compound & system & functional & remark & O K-edge XANES onset energy at σ = 0.25 Mb [eV] & absorption-weighted mean photon energy ⟨E⟩ at the O K edge from 528 to 548 eV [eV] & location of the 1st of 3 maxima in the O K-edge absorption cross-section [eV] & absorption peak position E$_{peak}$ at the O K edge (peak 2 of 3) [eV] & energy of the 3rd of 3 absorption maxima at the oxygen K edge [eV] \\
\hline
amorphous InGaZnO4 (cooled at 270 K/ps) & O atom (neighbours Ga at 1.86 Å (which has 4 O), Zn at 1.96 Å (4 O), In at 2.31 Å (6 O), In at 2.35 Å (5 O)), defect-free, quenched sample 3, 1 eV broadening, energy scale calibrated to ZnO's measured peak & LAK with a full core hole on r²SCAN geometries & such values missed their lab check; a learned potential made the glass & 532.20 & 538.27 & 535.5 & 541.7 & 546.0 \\